Calculated properties

| formula | case | functional | remark | result |
|---|---|---|---|---|
| 4L WSe<sub>2</sub> (AbA/BcB/AbA/BcB) | stacking notation starts at the bottom, capitals mark anions | r2SCAN+rVV10 | not checked against measurements | mean on-site electrostatic potential of layer 2 with respect to that of layer 1 (layers labeled from the bottom) -38.4 mV; electron transfer into layer 2 from the underlying layer 1 1.35 ×10¹² cm⁻²; mean on-site electrostatic potential of layer 3 with respect to that of layer 2 (layers labeled from the bottom) 45.9 mV; electron transfer into layer 3 from the underlying layer 2 -1.46 ×10¹² cm⁻²; mean on-site electrostatic potential of layer 4 with respect to that of layer 3 (layers labeled from the bottom) -53.2 mV; electron transfer into layer 4 from the underlying layer 3 1.49 ×10¹² cm⁻² |
| a free-standing (-201) film of 6 cation layers cut from β (C2/m) Ga2O3 | indexed on a 12.2 × 3.0 × 5.8 Å cell, 2×1 cell, with 2 × (O replaced by 2 F) on each face per 45 Å² cell | one-shot HSE06 on r2SCAN+rVV10 orbitals and geometries | not checked against measurements; the k-mesh can miss a band edge | χ (bulk CBM, two-surface average) 5.24 eV |